Crystal; Space group; Theory; RPA correction to ΔE relative to the starting polymorph [meV/atom]; RPA relative energy (starting structure as zero) [meV/atom]
monoclinic NbO2F; Cc, #9; the RPA on two polymorphs; 0.0; 0.0